DFT results

bixbyite In2O3 in Ia-3, N on O's site, charge +2, spin 1/2, about C1 symmetry, nucleus: In with 5 O at 2.14 to 2.19 Å and 1 N at 2.29 Å, 2.29 Å from the atom with the most spin by HSE (remark: the isotropic part lacks core polarization) -> principal ¹¹⁵In hyperfine value (smallest in size) -99.6 MHz, principal ¹¹⁵In hyperfine value (middle in size) -106 MHz, principal ¹¹⁵In hyperfine value (largest in size) -108 MHz